Calculated properties

tetragonal MgZrNi₂Bi₂(110) surface (I4̄2d), 8.7 Å thick film by DFT-LDA → electron affinity 4.18 eV
tetragonal MgAg₂SnTe₄ (I4̄), point defect Ga(Sn), 1-in-5 replacement by r²SCAN → lattice constant a 6.462 Å, lattice constant c 12.72 Å, mean distance from the doped site to its 4 nearest neighbours 2.640 Å, change in volume per atom -1.324 %